First-principles data

| Crystal | Space group | System | Method | Remark | ΔEf [eV] |
|---|---|---|---|---|---|
| orthorhombic LaGaSe2 (lanthanum gallium selenide) | Pmc2_1, no. 26 | neutral Ga_La, relative to the pure elements, supercell of 32 atoms | vdW-DF-cx | doubtful: it includes the strain energy of another functional's geometry | 5.02 |
| tetragonal PdFeCl4 (palladium iron chloride) | I-4, no. 82 | neutral V_Cl, relative to the pure elements, supercell of 24 atoms | DFT (PBEsol) | - | 2.15 |